Calculated properties

compound	case	method	remark	result
slab model of the monoclinic HfO₂ (001) surface (P21/c, free-standing, 8 cation layers)	clean surface	r2SCAN+rVV10	not checked against measurements; the k-mesh can miss a band edge	ionisation energy (mean of both faces) 7.39 eV; electron affinity (mean of both faces) 3.21 eV; computed band gap (counting any surface states) 4.18 eV
a 4-atom Cu cluster on α-cristobalite SiO2(101) with 4.9 Si-H per nm²	lowest form found, unreacted with the surface	GGA-PBEsol	the same calculation in r2SCAN+rVV10 missed its lab check; rests on an intact structure that is metastable against reacting with the surface	binding energy per atom against isolated adatoms (positive if bound) 1.98 eV; energy to detach one atom as an isolated adatom 3.18 eV; energy per atom relative to the bulk metal 1.88 eV; binding energy per atom against free atoms (positive if bound) 2.19 eV; energy to split into adsorbed clusters of 2 and 2 atoms 1.68 eV